Within r2SCAN meta-GGA, Zr2CuSi2 (C2/m) is found to have a bulk modulus of 153 GPa.
Within r2SCAN meta-GGA, the (001) surface of Cu2ZnMnTe4 (I-42m) is found to have a surface energy of 0.30 J/m2.
CoHf6N4 (Cmcm) was studied in r²SCAN+rVV10, where its largest atomic moment equals 0.77 μB, its magnetisation equals 0.00 T, its size of the spin polarisation at Fermi level equals 0.00 % and its lead of parallel spins over the best other order equals -4 meV per magnetic atom.
indium(II) telluride (P63/mmc) was studied in AMSET without the carriers' screening of phonons (r²SCAN's bands fitted to HSE06's, with spin-orbit coupling), where its Seebeck coefficient with 10¹⁹ holes per cm³ at 600 K by AMSET equals 269 μV/K, its rate at which polar phonons scatter holes in the pure crystal at 600 K equals 71.0 per ps and its share of polar phonons in the pure crystal's scattering of holes at 600 K equals 88 %.
Within r2SCAN meta-GGA, ScTi2N3 (Immm) is found to have a formation energy of -1.98 eV/atom.
Nb3WSe8 (Pm) was studied in DFT (PBEsol), where its logarithmic mean energy of the phonons that couple equals 11.7 meV, its London penetration depth without defects equals 133 nm, its coherence length without defects equals 9 nm, its spread of the superconducting gap over the Fermi surface equals 120 % and its product of λ and the phonons' mean square energy equals 310 meV².
Tb2SeS2 (Immm) (temperature: 300) was studied in DFT (PBEsol), where its lattice thermal conductivity in its best direction at 300 K by the Boltzmann equation in PBEsol equals 6.64 W/(m K), its mean lattice thermal conductivity with one isotope of each element at 300 K by the Boltzmann equation in PBEsol equals 5.45 W/(m K), its share of the heat-carrying phonons' scattering that is by four-phonon collisions at 300 K by the Boltzmann equation in PBEsol equals 15.9 %, its free path beyond which half of the heat is carried at 300 K by the Boltzmann equation in PBEsol equals 40.8 nm, its lattice thermal conductivity along a at 300 K by the Boltzmann equation in PBEsol equals 6.64 W/(m K) and its lattice thermal conductivity along b at 300 K by the Boltzmann equation in PBEsol equals 6.32 W/(m K).
The (210) surface of A15 Mo3Si (Pm-3n) was studied in r2SCAN meta-GGA, where its work function equals 4.43 eV.
The (112) surface of Sr2Ga (Pnma) was studied in r²SCAN+rVV10, where its surface energy equals 0.66 J/m2.
Within r2SCAN meta-GGA, lanthanum gallium garnet (Ia-3d) is found to have a formation energy of -2.75 eV/atom.
InAsSe (Pnma) was studied in r²SCAN+rVV10, where its shear modulus equals 18 GPa and its Young's modulus equals 45 GPa.
YMg2Pd5 (I4/mmm) was studied in r2SCAN meta-GGA, where its volume equals 16.4 Å³/atom.